Computed values

Mo₄SOSe₃Te₃ (Pm, #6) by PET-OMAD-S (machine-learned potential) (remark: doubtful: it includes the strain energy of another functional's geometry) => alloy formation enthalpy from the Pm parent compounds Mo₄S₂Se₃Te₃ and Mo₄O₂Se₃Te₃ 9.411 meV/atom